{"compound": "InAl2C", "space_group": "#194", "system": "Ga at the In position (Ga_In), substitution level 1/8", "method": "WC", "remark": "doubtful: it includes the strain energy of another functional's geometry", "energy of substitution [eV]": -0.12}